Calculated properties

MeCHO adsorbed on Si(100)-(2×1), with one OH and one H on each dimer, and every OH on the same side of the row, molecular adsorption, coverage 0.85 nm⁻² by r2SCAN+rVV10 (remark: at best metastable, as a reacted form is lower in r2SCAN+rVV10) => shortest O-H···O hydrogen bond length, from surface H to acceptor O 1.68 angstrom, largest Δd(C-O) on adsorption 0.012 angstrom, maximum change in C–C bond length upon adsorption -0.009 angstrom, largest Δd(C-H) on adsorption -0.009 angstrom
6-cation-layer unsupported (001) slab of anatase TiO2 (space group I41/amd), uncapped, biaxial strain: +2% by r2SCAN+rVV10 (remark: not checked against measurements) => avg. bond length of surface O (CN = 2) 1.99 angstrom, mean QTAIM charge of surface O with 2 nearest-neighbour cations -1.08 e, avg. bond length of surface O (CN = 3) 1.96 angstrom, mean QTAIM charge of surface O with 3 nearest-neighbour cations -1.19 e